Computed values

Crystal, Symmetry, System, Method, Remark, Result
magnesium palladium arsenide (MgPd2As), Pnma, "(001) surface, t_film = 8.4 Å", DFT (PBEsol), -, vacuum work function 4.53 eV
PtTa2Se6, C2/m, -, HSE06 hybrid DFT, -, computed E_g 0.00 eV
Ca-Mg-Cu compound CaMg2Cu4, -, "slab model of the (100) surface, ≈8-Å-thick layer, indices in the ordered crystal's lattice basis", HSE06 hybrid DFT, -, computed E_g 0.00 eV
GaAl5P3As3, Pm, "neutral P monovacancy (site 2 of 3), 24-atom simulation cell, with respect to the elemental phases", HSE06 hybrid DFT, doubtful: it includes the strain energy of another functional's geometry, ΔE_f 4.36 eV
chalcopyrite cadmium tin arsenide, I-42d, "In atom occupying a Sn lattice site, 1 out of 8", HSE06 hybrid DFT, doubtful, total spin magnetic moment of the cell 0.250 Bohr magnetons; maximum spin magnetic moment on a single atom 0.020 Bohr magnetons
barium lanthanum ruthenium oxide (Ba2LaRuO6), R-3, "Ta atom occupying a Ba lattice site, 1 out of 6", r2SCAN meta-GGA, -, substitutional energy 1.57 eV
Co-Pt-Cu compound Co2PtCu5, Cmmm, "Zn atom occupying a Co lattice site (next to 2 Co and 10 Cu), 1 out of 8", PBEsol+DMFT, -, maximum long-time d-shell magnetic moment in the paramagnetic phase 1.619 Bohr magnetons; largest unscreened (instantaneous) d-shell local moment 1.830 Bohr magnetons
Nb-Au compound Nb8Au, I4/mmm, "(101) surface, t_film = 12.7 Å", HSE06 hybrid DFT, -, vacuum work function 3.62 eV
MgCd4Se2Te3(11-20) surface, R3m, t_film = 8.9 Å, PET-MAD-S 1.6 (machine-learned potential), -, surface energy γ 0.30 J/m^2
Ta3WMo4Ru4Pt4, Immm, -, r2SCAN+SOC, -, electronic density of states near the Fermi level (within about 0.4 eV) 0.667 states/eV per atom
HgZn5Se3Te3, P3m1, "S substituting for Se (site 2 of 3), 1 in 12", DFT-LDA, -, computed largest E_g near the Fermi energy 0.255 eV; computed E_gap (HOMO-LUMO) 0.255 eV
Ni-Cu compound NiCu6, C2/m, -, r2SCAN meta-GGA, doubtful: it includes the strain energy of another functional's geometry, formation enthalpy 0.01 eV atom⁻¹
tantalum molybdenum sulfide (Ta2Mo3S10), Cm, "two-dimensional crystal, 2L", HISS, -, electronic density of states near the Fermi level (within about 0.2 eV) 0.213 states/eV per atom
NiAu2, C2/m, -, MACE-MPA-0 (machine-learned potential), -, softest optical mode frequency at q = 0 (negative if unstable) 60.30 cm⁻¹
Sn6SiO8, I-4m2, "Li atom occupying a Sn lattice site, 1 out of 12", B1WC, doubtful, computed largest E_g near the Fermi energy 1.326 eV; total spin magnetic moment of the cell 0.500 Bohr magnetons; maximum spin magnetic moment on a single atom 0.043 Bohr magnetons
nickel metavanadate(001) surface, C2/c, t_film = 5.3 Å, mBEEF, doubtful: it includes the strain energy of another functional's geometry, surface energy γ 0.65 J/m^2